Calculated properties

Calculations on SbGaS₂Te(010) surface [No. 9] (13.9 Å film) with HSE06 yield a calculated electronic band gap of 1.64 eV.

With MACE-MPA-0 (machine-learned potential), we obtain for NbAu₄(101̄1) surface [No. 166] (10.0 Å film) a surface energy γ of 1.03 J/m2.